At the r2SCAN level, TaZn2Al in P4/mmm shows an energy of formation of -0.21 eV/atom. At the r2SCAN level, LuB2C2 in P4/mbm shows an energy of formation of -0.48 eV/atom. At the r2SCAN level, HfZr2C2 in C2/m shows an energy of formation of -0.90 eV/atom. According to HSE06, Cd2Zn2Te3Se in C2 has an energy of formation of -0.64 eV/atom. At the r2SCAN level, ScHf2Sn in P4/mmm shows an energy of formation of -0.28 eV/atom. According to r2SCAN, Mn17Fe12 in I-43m has an energy of formation of 0.11 eV/atom. At the r2SCAN level, La3FeO6 in Cmc21 shows an energy of formation of -3.23 eV/atom. According to r2SCAN+rVV10, LiSr3Tl in Pmmn has an energy of formation of -0.22 eV/atom. At the r2SCAN level, Li6Au2Zn in R-3m shows an energy of formation of -0.35 eV/atom. According to r2SCAN, WZnAl2 in I4/mmm has an energy of formation of -0.15 eV/atom. According to r2SCAN+U, Ba3Fe2TiO8 in Ama2 has an energy of formation of -2.71 eV/atom. At the r2SCAN level, Y3Pd2Au3 in P4/mmm shows an energy of formation of -0.90 eV/atom. According to HSEsol, ordered CaTe0.8Se0.2 in I-4m2 has an energy of formation of -1.65 eV/atom. According to r2SCAN, Pr3GaSe2 in Immm has an energy of formation of -1.68 eV/atom. At the r2SCAN+rVV10 level, Y3Si4 in Cmcm shows an energy of formation of -0.78 eV/atom. At the r2SCAN+rVV10 level, Sc4Rh in I4/m shows an energy of formation of -0.40 eV/atom.